compound & space group & experimental value & method & cohesive energy with spin-orbit coupling [eV/atom] \\
\hline
Sc$_4$OsCl$_4$ & No. 15 & - & DFT (r2SCAN) & 4.91 \\
MgZrIrAl & No. 216 & - & DFT (r2SCAN) & 5.04 \\
IrSiS & No. 4 & - & DFT (r2SCAN) & 5.32 \\
ScTiIrO$_6$ & No. 163 & - & DFT (r2SCAN) & 6.01 \\
platinum & No. 225 & cohesive energy = 565 kJ/mol, or 5.86 eV per atom (atomisation enthalpy) & DFT (r2SCAN) & 5.15 \\
Mg$_2$NbIr & No. 216 & - & DFT (r2SCAN) & 4.37 \\
platinum disulfide & No. 166 & PtS2 (P-3m1): cohesive energy = 4.25 eV per atom (heats of formation) & r2SCAN+rVV10 & 4.34 \\
CaRhIrP$_2$ & No. 154 & - & DFT (r2SCAN) & 5.17 \\